DFT results

VMnO$_3$F$_2$ in P2$_1$/m, #11 was studied in PBE+U, where its net moment equals 0.57 μB/atom.

VK$_2$OF$_5$ in C2/c, #15 was studied in r²SCAN, where its net moment equals 0.00 μB/atom.

Fe9NiSn2 in Cmmm was studied in GGA-PBEsol, where its net moment equals 1.78 μB/atom.

intermetallic CuCoNi$_2$ in F$\bar{4}$3m, #216 was studied in DFT-LDA, where its net moment equals 0.64 μB/atom.

Na$_3$FeO$_4$ (sodium iron oxide) in Pmn2$_1$, #31 (ε$_{biax}$ = +0.8% in the (001) plane) was studied in LDA+U, where its net moment equals 0.38 μB/atom.

Within r²SCAN, Tl$_2$ZnCrF$_7$ (thallium zinc chromium fluoride) in Ima2, #46 is found to have a net moment of 0.27 μB/atom.

Within PBE+U, intermetallic Mg$_{24}$LuEu$_4$ in I$\bar{4}$3m, #217 is found to have a net moment of 1.05 μB/atom.

beta-Cu$_2$P$_2$O$_7$ (ε$_{biax}$ = -1% in the (100) plane) was studied in PBE+U+D3(BJ) (remark: not the ground state), where its net moment equals 0.18 μB/atom.

Within GGA-PBE, Ti3Mn3Sn2 in P-6m2 (remark: doubtful) is found to have a net moment of 0.67 μB/atom.

Within BLYP, MgCu$_5$O$_6$ (magnesium copper oxide) in P3m1, #156 is found to have a net moment of 0.01 μB/atom.

Within r²SCAN+rVV10, ZrTi$_2$VO$_8$ (zirconium titanium vanadium oxide) in Cm, #8 is found to have a net moment of 0.08 μB/atom.

intermetallic Cu$_2$MnSn in Cmcm, #63 was studied in WC, where its net moment equals 0.88 μB/atom. Measurements on Cu2MnSn (Fm-3m) find a saturation moment per atom of 1.02 μB (printed as average moment per Mn atom).

bcc Fe in Im-3m was studied in RPBE, where its net moment equals 2.22 μB/atom. Experiment gives Fe (Im-3m) a saturation moment per atom of 2.22 μB (bulk).

Within GGA-PBEsol, BiFeO$_3$ (bismuth iron oxide) in R3c, #161 (FM state) is found to have a net moment of 0.69 μB/atom. Experimentally, BiFeO3 (perovskite) has a saturation moment per atom of 0.01 μB (in a saturating field, 5 K, weak ferromagnetism of canted antiferromagnet, epitaxial film, SQUID magnetometry).

CoZnO$_2$ (cobalt zinc oxide) in P3m1, #156 (ε$_{biax}$ = -1% in the (0001) plane) was studied in GGA-PBEsol (remark: not the ground state), where its net moment equals 0.71 μB/atom.

intermetallic Mn$_3$Co$_5$ in Im$\bar{3}$m, #229 was studied in GGA-PBEsol, where its net moment equals 2.10 μB/atom.

rutile FeF$_2$ ([110]–[001] shear strain: +3.38%) was studied in GGA-PBE, where its net moment equals 0.00 μB/atom. Measurements on FeF2 (amorphous) find a saturation moment per atom of 1.3 μB (film, approximate; saturated at high field, below 21 K, magnetization).

Within WC, intermetallic PdFe in R$\bar{3}$m, #166 is found to have a net moment of 1.59 μB/atom. As measured, PdFe (disordered fcc, Fm-3m) has a saturation moment per atom of 1.5 μB (298 K, atomically disordered).

Within GGA-PBEsol, intermetallic MnFePtCo$_9$ in P3m1, #156 is found to have a net moment of 1.60 μB/atom.

MnSbS$_2$Br in C2/m, #12 (AFM, alternating (001) planes) was studied in HSE, where its net moment equals 0.00 μB/atom.

Mn$_2$Sc$_2$N$_3$Cl$_3$ in P$\bar{6}$m2, #187 was studied in RPBE, where its net moment equals 0.69 μB/atom.

Within r²SCAN, Pd4Ni3 in R-3m (spins alternating (11-20) planes) is found to have a net moment of 0.00 μB/atom.

Within r²SCAN, intermetallic CoCu$_3$Al$_5$ in P2/m, #10 is found to have a net moment of 0.17 μB/atom.

Within HSE, Sr$_2$ZrRuO$_6$ (strontium zirconium ruthenium oxide) in P4/mmm, #123 (initial symmetry P4mm) is found to have a net moment of 0.21 μB/atom.

Within GGA-PBEsol, intermetallic Co$_3$Sn$_2$ in R$\bar{3}$m, #166 (+4.5% biaxial strain parallel to (0001), zero out-of-plane strain) is found to have a net moment of 0.35 μB/atom.

Within DFT-LDA, LiFeNbO$_4$ (lithium iron niobium oxide) in Imma, #74 (+2.4% strain along [100], no Poisson relaxation) is found to have a net moment of 0.57 μB/atom.

Within GGA-PBEsol, CsCl-type AlFe (under an applied pressure of 7.5 GPa) is found to have a net moment of 0.32 μB/atom.

CoNi3Al4 in Im-3m (+0.5% biaxial strain in the (001) plane) was studied in GGA-PBEsol, where its net moment equals 0.10 μB/atom.

Within LDA+U, NiSnPF in P4/mmm, #123 is found to have a net moment of 0.25 μB/atom.

Fe$_2$SeTe in P$\bar{6}$m2, #187 (+1.5% uniaxial deformation along [1$\bar{1}$00]) was studied in GGA-PBEsol, where its net moment equals 0.85 μB/atom.

Within GGA-PBEsol, intermetallic IrCo$_2$NiCu$_4$ in P4/mmm, #123 (cell parameters taken from IrCo$_2$NiAl$_4$) is found to have a net moment of 0.53 μB/atom.

Within revTPSS, Ga$_2$MnGeO$_6$ in P$\bar{6}$m2, #187 is found to have a net moment of 0.45 μB/atom.